First-principles data

compound  case  functional  remark  shortest Al–O bond length [Å]  maximum Al–O bond length [Å]
hydroxylated α-Al<sub>2</sub>O<sub>3</sub>(0001) surface with 15.3 bridging OH groups per nm²  surface Al atom (bonded to 5 O; 1.4 Å below the adsorbate-free surface's top heavy atom) beside intact adsorbed NbCl5, coverage 0.73 per nm²  r2SCAN+rVV10  a bond of the surface opens  1.78  1.91